HfTaSi (hafnium tantalum silicide) [Ima2], (0 1 0) slab, 6.3-Å-thick slab
functional: DFT-r2SCAN
remark: doubtful: it includes the strain energy of another functional's geometry
γ_surf: 3.18 J/m²